Simulation summary

At the AM05 level, Al1 As1 Ga1 N1 (Cm) (ordering with Cm symmetry, 56% of pairs unlike) (remark: doubtful: it includes the strain energy of another functional's geometry) shows a relative energy vs. the Cm ordering with 67% heteroatomic pairs of -26.72 meV per atom.